Simulation summary

An O atom (bonded to 2 In, 1 Ga and 1 Zn; 3.20 Å from the defect) at an O vacancy (charge +2; the missing O was bonded to 2 In and 1 Ga; nearest metals Ga at 1.7 Å, In at 2.5 Å, In at 2.7 Å, Zn at 3.1 Å and In at 3.4 Å) in reduced-density amorphous InGaZnO4 (ρ = 4.75 g cm⁻³) was studied in r2SCAN meta-GGA (remark: such values missed their lab check; a learned potential made the glass), where its C_Q(¹⁷O) equals -2.06 MHz and its electric field gradient asymmetry parameter equals 0.58.